First-principles data

Within r2SCAN, an O atom (bonded to 1 In, 1 Ga and 1 Zn; 3.28 Å from the defect) at an O vacancy holding one H (charge -1; as H on metal; the missing O was bonded to 2 In and 1 Zn; nearest metals In at 1.7 Å, In at 2.1 Å, Zn at 2.1 Å, In at 3.4 Å and In at 3.5 Å) in amorphous In-Ga-Zn oxide (In:Ga:Zn = 4:2:3) (remark: not checked against measurements; a learned potential made the glass; metals trap two of the electrons, and in HSE06 such forms are almost never as stable as charge +1; without the cell's charged background, about 0.2 eV higher per unit of positive charge; with the core hole its sign may differ) is found to have an initial-state O 1s binding-energy shift (relative to its element's mean in the defect-free film) of -0.19 eV and an initial-state O 1s binding-energy shift (relative to the same atom without the defect) of 0.07 eV.
Within HSE06, Va_Ga in zinc-blende gallium phosphide (F-43m) (charge -1, spin 1, about C3v symmetry, nucleus: Ga with 4 P at 2.33 to 2.39 Å, 4.44 Å from the atom with the most spin, mean of 3 alike) is found to have a net spin on the atom (in its Voronoi cell) of 0.004 electrons, a net p spin on the atom (in its PAW sphere) of 0.004 electrons and a net d spin on the atom (in its PAW sphere) of 0.001 electrons.
individual Mo atom on free-standing graphene with a pore-6 defect (six atoms of one ring removed), its 6 edge atoms each decorated with a single H (at the first-order saddle point of the penetration path) was studied in r²SCAN+rVV10, where its distance from the sheet's mid-plane equals 0.04 Å, its Bader charge of Mo equals 1.08 e, its Hirshfeld moment of Mo equals 2.22 μB, its net spin moment equals 2 μB, its shortest Mo-C distance equals 1.93 Å and its deformation energy of the sheet equals 6.71 eV.
a perovskite cell of 4 SrTiO3 units with co-substitution of 1 Sr by La and 1 Ti by Al (most stable configuration found, fully relaxed, P2 symmetry, pseudocubic a ≤ b ≤ c) was studied in LDA (remark: the same calculation in r2SCAN+rVV10 missed its lab check; functionals disagree on whether it's polar; omits the quantum motion that keeps real SrTiO3 non-polar), where its soft-mode frequency along a equals 93 cm-1, its soft-mode frequency along b equals 33 cm-1, its soft-mode frequency along c equals 171 cm-1, its soft-mode share of the ionic permittivity along a equals 0.16, its soft-mode share of the ionic permittivity along b equals 0.33 and its soft-mode share of the ionic permittivity along c equals 0.59.
the gas-phase dissociative ionization e⁻ + AsO(OH) → AsO⁺ + OH + 2 e⁻ was studied in PBE0-D3(BJ)//ωB97X-D3(BJ) (remark: not checked against measurements), where its thermochemical threshold energy at 0 K equals 12.36 eV.
Within transition-state theory on ωB97M-V//r²SCAN+rVV10, the reaction O-H* + Hf(OiPr)4 → O-Hf(OiPr)3* + iPrOH (Hf(OiPr)4 = tetraisopropoxohafnium) at a full inhibitor layer of (dimethylamino)trimethylsilane (bound by SiMe3(NMe2) + H* → SiC3H9* + C2H7N; 2.8 per nm²), less one molecule per cell, on amorphous SiO2 with 4.1 OH/nm² (10 Pa gas pressure, 1.45 nm² cell) (remark: not checked against measurements; one patch of a glass that a learned potential made; the slab has a lower form; with estimated vibrations) is found to have a Arrhenius activation energy of desorption of the gaseous product (250 °C) of 1.02 eV and a log10 of the rate constant of desorption of the gaseous product in s⁻¹ (250 °C) of 7.8.
a free pair of neutral indium and cesium atoms (for the lowest-energy unrestricted determinant found) was studied in scalar-relativistic Hartree-Fock (remark: unlike r2SCAN's), where its net number of unpaired spins (0.6 Å apart) equals 2 and its net number of unpaired spins (0.7 Å apart) equals 4.
tetragonal (P42/nmc) HfO2 with Pb on 9.38% of the cation sites and compensating vacancies on 4.69% of the O sites (stress-free, one quasi-random Hf29Pb3O61 cell) was studied in r²SCAN+rVV10 (remark: this method missed its lab check; the tetragonal cell is distorted, and is tetragonal only on average), where its mean static permittivity (at fixed strain) equals 30.5, its lowest principal static permittivity (at fixed strain) equals 23.2, its middle principal static permittivity (at fixed strain) equals 27.7 and its highest principal static permittivity (at fixed strain) equals 40.5.